Calculated properties

- θ-aluminum oxide, pair made of the aluminum vacancy and the oxygen vacancy (V(Al)–V(O)), charge 0, spin 1/2, on the Al site with 4 O at a mean 1.77 Å and the O site with 3 Al at a mean 1.83 Å, about Cs symmetry, nucleus: Al with 4 O at 1.73 to 1.80 Å, 3.37 Å from the atom with the most spin, mean of 2 alike: DD-PBE0 on HSE06 geometries (remark: the isotropic part lacks core polarization) isotropic ²⁷Al hyperfine coupling a -0.41 MHz, axial ²⁷Al hyperfine coupling b (A∥ = a + 2b) 0.49 MHz
- wurtzite aluminum nitride, substitutional silicon on the nitrogen site (Si(N)), charge +2, spin 3/2, about C3v symmetry, nucleus: Al with 4 N at 1.86 to 1.90 Å, 4.9 Å from the atom with the most spin, mean of 6 alike: DD-PBE0 on HSE06 geometries (remark: the isotropic part lacks core polarization) isotropic ²⁷Al hyperfine coupling a 2.30 MHz, axial ²⁷Al hyperfine coupling b (A∥ = a + 2b) 0.58 MHz